Calculated properties

Pb2ZrSnO6 [P4/mmm]; HSE06@PBE; theoretical direct gap Eg,dir 3.574 eV